[PET-OMat-S (machine-learned potential)] Ni2GeSi in Pmc21: lowest zone-center optical phonon frequency (negative if imaginary) = 121.1 cm^-1
[MACE-MPA-0 (machine-learned potential)] tetragonal ordered Ta0.5Nb0.5C in P4/mmm, #123: lowest zone-center optical phonon frequency (negative if imaginary) = 139.9 cm^-1